DFT results

La2Zr2O7(110)/Ba3SiO5(112) stack by r2SCAN+rVV10 -> work of separation 0.936 J/m², shortest distance across 2.25 Å, interface dipole 2.22 eV
Ag(110)/CdAs2(110) stack by r2SCAN+rVV10 (remark: this method failed a lab check: work of separation) -> work of separation 1.39 J/m²
CsH(100)/HfS2(0001) stack by r2SCAN+rVV10 -> work of separation 0.338 J/m², shortest distance across 3.61 Å, interface dipole -1.99 eV
BaMg2As2(0001)/SrTiO3(110) stack by r2SCAN+rVV10 -> work of separation 0.919 J/m², shortest distance across 1.96 Å, interface dipole 0.0924 eV
BaSnF6(01-12)/Bi12SiO20(110) stack by r2SCAN+rVV10 -> work of separation 0.469 J/m², shortest distance across 2.53 Å, interface dipole 0.840 eV
Se(10-10)/NaF(100) stack by r2SCAN+rVV10 -> work of separation 0.225 J/m², shortest distance across 2.96 Å, interface dipole 0.404 eV
MgO(100)/cubic C(111) stack by r2SCAN+rVV10 -> work of separation 0.843 J/m², shortest distance across 1.48 Å, interface dipole -2.08 eV
Pm-3m BaZrO3(110) on Fd-3m ZnGa2O4(110), fit 2 by r2SCAN+rVV10 -> work of separation 2.66 J/m², shortest distance across 1.91 Å, interface dipole -1.36 eV
P-6m2 MoP(10-10) on F-43m GaP(110) by r2SCAN+rVV10 (remark: this method failed a lab check: work of separation) -> work of separation 1.12 J/m²
Fd-3m LaPt2(100) on Fm-3m Cu(100) by r2SCAN+rVV10 -> work of separation 2.86 J/m², shortest distance across 2.52 Å, contact potential -0.594 eV
W5Si3(100)/Fe2O3(10-11) stack by r2SCAN+rVV10 (remark: this method failed a lab check: work of separation) -> work of separation 2.63 J/m²
P42/mnm GeO2(110) on F-43m BN(110) by r2SCAN+rVV10 -> work of separation 0.263 J/m², shortest distance across 1.46 Å, interface dipole -0.703 eV
Fm-3m LiI(100) on R3c Ag3AsS3(11-20) by r2SCAN+rVV10 -> work of separation 0.347 J/m², shortest distance across 2.48 Å, interface dipole -0.283 eV
Sn(100)/ZrSiO4(100) (zircon type) interface by r2SCAN+rVV10 (remark: this method failed a lab check: a work of adhesion's change between two substrates) -> work of separation 0.640 J/m², work of adhesion (at most twice the metal's surface energy) 0.638 J/m², contact angle 85.7 degrees
P-3m1 SnSe2(0001) on Fm-3m PoO2(111) by r2SCAN+rVV10 -> work of separation 0.409 J/m², shortest distance across 3.41 Å, interface dipole -0.378 eV
Mo2N(101)/Ba2NF(10-14) stack by r2SCAN+rVV10 (remark: this method failed a lab check: work of separation) -> work of separation 2.13 J/m²
R-3m PtCoO2(01-12) on Pnma LaInO3(001) by r2SCAN+rVV10 (remark: this method failed a lab check: work of separation) -> work of separation 1.85 J/m²
LaCuO2(01-12)/TlI(111) stack by r2SCAN+rVV10 -> work of separation 0.553 J/m², shortest distance across 2.48 Å, interface dipole -0.819 eV
Ag(001) on TaN-ended Ta2N(−12−11) (ε-Fe2N structure) by r2SCAN+rVV10 -> work of separation 2.73 J/m², work of adhesion (at most twice the metal's surface energy) 2.59 J/m², contact angle 0 degrees, spacing 2.16 Å
TaMoN(001)/Mg(10-11) stack by r2SCAN+rVV10 -> work of separation 1.66 J/m², shortest distance across 2.17 Å, contact potential -1.16 eV
Pmc21 AlGaN2(010) [wurtzite (10-10)] on P-3m1 MgAl2C2(10-11) by r2SCAN+rVV10 -> work of separation 1.48 J/m², shortest distance across 1.92 Å, interface dipole 0.420 eV
FeSi2(110)/BaCu2O2(112) stack by r2SCAN+rVV10 -> work of separation 2.38 J/m², shortest distance across 1.64 Å, interface dipole 0.893 eV
RuAl(110)/Si2CN4(100) stack by r2SCAN+rVV10 (remark: this method failed a lab check: work of separation) -> work of separation 1.71 J/m²
Ti2GaN(10-10)/KLaS2(10-14) stack by r2SCAN+rVV10 (remark: this method failed a lab check: work of separation) -> work of separation 0.622 J/m²